- As substituting for Si at the B20 CoSi(001)/O-terminated α-quartz SiO2(0001) coincidence interface, one solute per 1.54 nm² of interface, lattice-matched at 8:7 surface cells with a 0° twist, mismatch strain of 2.9% and 1.8% taken up by SiO2: DFT-PBEsol (remark: not checked against measurements; an idealized interface, with no sites tried inside the SiO2; the partner has distorted; the host has moments that may be an artifact; the interface was relaxed in a higher electronic state) ΔE_seg for the lowest-energy segregation site, bulk CoSi substitutional reference (negative = attractive) -0.79 eV
- Si substituting for Co at the coincidence interface of B20 CoSi(001) with TiN(001), single antisite per 0.77 nm², domain-matched 4:9 in surface cells, rotated 0°, residual strain of -2.4% and -2.4% in the TiN: RPBE (remark: not checked against measurements; an idealized interface, with no sites tried inside the TiN; the interface was relaxed in a higher electronic state) ΔE_seg for the lowest-energy segregation site, bulk CoSi substitutional reference (negative = attractive) -1.99 eV